crystal & case & functional & remark & harmonic wavenumber (intensity-weighted mean) [cm-1] \\
\hline
hydroxylated α-cristobalite SiO$_{2}$(101) (single silanols, 4.9 OH/nm²) & band of the antisymmetric Hf-Cl stretch of Cl bonded to Hf (mixed with the skeletal bend at Si bonded to four O; 2 modes per cell) at the reacting site after the step Si-O-H* + HfCl4 → Si-O-HfCl3* + HCl (earlier: SiCl4 binds at O-H and loses Cl as HCl, then H2O replaces the grafted group's Cl with OH, releasing HCl (three times)), 1.6 nm² cell & rev-vdW-DF2 & such values missed their lab check in r2SCAN+rVV10; the product may have lower forms; less sure, as it couples to atoms that were held & 330 \\